Computed values

PBE+D3(BJ) run on LaOBiS2 (space group P4/nmm), +1.5% uniaxial strain along [110] finished: directionally averaged hole effective mass (harmonic mean) = 1.788 m_e, strain energy = 2.225 meV/atom, uniaxial stress (tension positive) = 2.081 GPa